Computed values

r2SCAN on HSE06 geometries run on bixbyite In₂O₃ (Ia3̄), Ca on the In site (Ca_{In}), charge 0, spin 1/2, on the In site with 6 O at a mean 2.18 Å, about C1 symmetry, nucleus: Ca with 6 O at 2.27 to 2.42 Å, part of the defect, 2.42 Å from the atom with the most spin (remark: a lower, rearranged state exists) finished: calcium-43 NQCC = -4.07 MHz, Voronoi spin population of the atom = -0.003 electrons